Computed values

[HISS] YbCo₂ (space group No. 141): net magnetic moment μ = 0.98 Bohr magnetons per atom
[HSE06] SnGe4Si (space group P3m1): calculated band-gap energy = 0.17 eV
[r2SCAN] PdCuAsO (space group P4/nmm) (remark: without LO-TO splitting): top zone-centre optical mode = 520 cm⁻¹
[r2SCAN] TiRuRhMg (space group F-43m): DOS within ~0.2 eV of E_F = 0.586 states/eV per atom, mean carrier speed at the Fermi energy = 5.132 10⁵ m/s, direction-averaged Drude plasma frequency = 5.615 eV, direction-averaged resistivity scaling figure of merit (ρ_0λ) = 8.780 10⁻¹⁶ Ω m²
[DD-r2SCANH] KTlAgTaSe₄ (space group No. 23), cell parameters taken from KTlInTaSe₄: calculated band-gap energy = 2.55 eV
[LDA] SrRu₂GeAs (space group No. 107), under biaxial strain of +1% in the (001) plane: calculated band-gap energy = 0.00 eV
[PBEsol] AgLiSn2Br6 (space group R3): Debye temperature from elastic constants = 102.0 K
[r2SCAN+D3(BJ)] Ca2CdIBr5 (space group Cm): mean separation ⟨d⟩ between iodine and its 3 closest neighbors = 3.009 Å, mean separation ⟨d⟩ between bromine and its 3 closest neighbors = 2.874 Å
[N12] Ba2AlVO6 (space group Fm-3m): polycrystalline Poisson's ratio ν (Hill average) = 0.232, aggregate compressional wave velocity V_P = 7.087 km/s, shear sound speed (polycrystalline) = 4.188 km/s, Debye temperature from elastic constants = 609.7 K
[HSE06] KTlPb2Br6 (space group R3): V/N = 39.2 Å³/atom
[HSE06] Sc₂MnIr₂Sn (space group No. 164): V/N = 17.3 Å³/atom
[PET-OMat-S (machine-learned potential)] InAl₃P₂Sb₂ (space group No. 8): lowest ω_opt(Γ) (< 0 if imaginary) = 50.04 cm⁻¹
[MACE-MPA-0 (machine-learned potential)] CaRhAg (space group No. 74) (remark: without LO-TO splitting): top zone-centre optical mode = 203 cm⁻¹
[MACE-MPA-0 (machine-learned potential)] ScBiS₂ (space group No. 15): V/N = 25.2 Å³/atom
[HISS] Lu4Ti2MgZnN2 (space group I4/mmm): DOS within ~0.2 eV of E_F = 0.663 states/eV per atom
[rVV10] NiCoS₂ (space group No. 115): a-axis length = 3.689 Å, cell parameter along the c axis = 4.895 Å, ρ_calc = 4.531 g/cc, average nearest-neighbor distance = 2.232 Å